First-principles data

Q: What does r²SCAN+rVV10 give for the Ru(0001)/double-layer graphene coincidence interface containing Sn (one solute per 0.82 nm² of interface, 13:16 surface-cell match, rotation angle 13.9°, graphene under -1% and -1% in-plane strain) (remark: not checked against measurements; an idealized interface, with no sites tried inside the graphene)?
A: The free-surface segregation energy from a substitutional site in bulk Ru (negative if bound) (solute on the Ru fracture surface) is -2.54 eV.

Q: What does r2SCAN give for S at the (10-13)[1-210] symmetric tilt grain boundary in hcp Ru (one solute atom per 0.67 nm²) (remark: not checked against measurements; the host has moments that may be an artifact)?
A: The free-surface segregation energy from a substitutional site in bulk Ru (negative if bound) (solute left where the cleavage finds it) is -3.88 eV.

Task: estimate the r2SCAN result for Hf at the coincidence interface of Ru(0001) with O-terminated α-quartz SiO2(0001) (one solute atom per 0.82 nm², matched at 13:4 surface cells, rotated by 13.9°, SiO2 strained by -0.9% and -0.9%) (remark: not checked against measurements; an idealized interface, with no sites tried inside the SiO2; the fracture surfaces are metastable; the bare oxygen-rich face may have a lower form).
Answer: free-surface segregation energy from a substitutional site in bulk Ru (negative if bound) (solute on the Ru fracture surface) -1.15 eV

Q: What does r2SCAN give for Zn at the coincidence-site interface formed by Ru(0001) and wurtzite-type AlN(000-1) with N termination (one solute per 0.76 nm² of interface, lattice-matched at 4:3 surface cells with a 30° twist, mismatch strain of 0.5% and 0.5% taken up by AlN) (remark: not checked against measurements; an idealized interface, with no sites tried inside the AlN)?
A: The free-surface segregation energy from a substitutional site in bulk Ru (negative if bound) (solute on the Ru fracture surface) is -1.36 eV.